Si(100)-(2×1):Cl with one Cl per dimer Si atom, one impact of a neutral 75 eV Ar atom, θ = 0°, impact point 0.1 Å from the topmost atom, Cl, trajectory 0.10 Å from Cl sitting 1.9 Å above the top and 0.67 Å from top-level Si, T = 0 K
functional: PBEsol on r2SCAN geometries
remark: not checked against measurements; the slab is thin for this impact; not converged with the k-mesh; a longer run might end differently; one trajectory, not a mean
lasting energy change (of the relaxed slab and whatever left it, at rest, over the untouched slab and the free projectile): 14.61 eV